rhombohedral Zr2PdN (space group No. 160) / r2SCAN / crystallographic density D_x 8.023 g/cm³ / average distance from each atom to its closest neighbor 2.408 angstrom / a-axis length 3.228 angstrom / lattice parameter c 20.84 angstrom / mean bond length between the Zr site and its 3 nearest neighbours 2.265 angstrom
Bi2O2S (space group P-3m1), +2% biaxial strain in the (0001) plane, other dimensions held / TASK / calculated E_g 2.55 eV